Simulation summary

Crystal & Symmetry & Method & Result \\
\hline
Ca₂AgO₃ & C2/m & r2SCAN & G 58.4 GPa; elastic modulus 148 GPa; negative ratio of transverse to axial strain 0.27; calculated density 4.85 g/cm3; incompressibility K 102 GPa; universal anisotropy index A^U 0.69 \\
ThRe4P2 & Cmmm & r2SCAN & DOS at the Fermi level (SOC included) 0.28 per eV per atom \\
Ti₂PdSb & P4/mmm & r2SCAN & magnetic moment 0.00 μ_B/atom \\
Zr₈Ti & I4/mmm & r2SCAN & zirconium 4d occupation number per atom 3.1; DOS-weighted average of E − EF over occupied Zr 4d states -1.40 eV; titanium 3d occupation number per atom 2.7; DOS-weighted average of E − EF over occupied Ti 3d states -1.14 eV \\
Ga & C2/m & r2SCAN & N(EF) 0.33 per eV per atom \\
BaLaZnRuO₆ & P1 & r2SCAN & C11 228 GPa; C12 116 GPa; C13 101 GPa; C22 248 GPa; C23 108 GPa; C33 240 GPa \\
MgIn₂SnBr₆ & R3 & r²SCAN+rVV10 & principal component of the electric field gradient at the magnesium site 0.125 ×10²¹ V/m²; electric field gradient asymmetry η at the magnesium nucleus 0.00; modulus of the magnesium nuclear quadrupole coupling e²Qq/h 0.602 MHz; frequency of the uppermost Mg NQR line 0.181 MHz; principal component of the electric field gradient at the tin site 1.73 ×10²¹ V/m²; electric field gradient asymmetry η at the tin nucleus 0.00 \\
BaPt₂GeSb & P2₁/m & r2SCAN & volume 22.7 A^3/atom \\